Simulation summary

A two-dimensional crystal of Janus SnSSe (2-layer) was studied in rev-vdW-DF2 (remark: doubtful), where its electron affinity equals 5.81 eV.
Co3In2O8 [C2/m] was studied in LDA, where its electronic DOS in a window of about ±0.4 eV centered on the Fermi energy equals 0.591 states/eV per atom, its near-E_F spin polarization equals -33.74 % and its largest atomic spin magnetic moment equals 0.352 μ_B.
CaCoSb₂ [P4/nmm] was studied in MGGAC, where its magnetic moment per atom equals 0.35 μB per atom.
Within HSE03, neutral V_Hg in BaHg₂ [Imma] (supercell size: 24 atoms) is found to have an electronic DOS in a window of about ±0.4 eV centered on the Fermi energy of 0.695 states/eV per atom.
Within BLYP, Ti₂WP₂ [P4/mbm] is found to have an electronic DOS in a window of about ±0.4 eV centered on the Fermi energy of 0.650 states/eV per atom.
Within mBEEF, neutral V_Zn (site 5 of 7) in MgZn₇O₈ [Cm] (supercell size: 32 atoms) (remark: doubtful: the moment doesn't fit the electron count, so bands are partly filled on this k-mesh) is found to have a calculated width of the largest electronic gap close to E_F of 1.697 eV and a calculated energy gap between occupied and unoccupied states of 0.000 eV.
Within PET-OMAD-S (machine-learned potential), MgYAl4 [Immm] is found to have a shear modulus (VRH average) of 41.00 GPa, an isotropic Young's modulus in the Voigt–Reuss–Hill (VRH) scheme of 100.7 GPa, a Voigt-Reuss-Hill Poisson ratio ν_VRH of 0.228, an aggregate compressional wave velocity V_P of 6.081 km s⁻¹, a polycrystalline transverse sound velocity of 3.610 km s⁻¹ and a Debye characteristic temperature from elastic data of 442.5 K.
Within LDA, neutral Hᵢ in Fr₂MgH₄ [I4/mmm] (supercell size: 35 atoms) (remark: doubtful: differences from other cells or methods may come from unequal k-meshes, smearings or other settings) is found to have a largest atomic spin magnetic moment of 0.231 μ_B.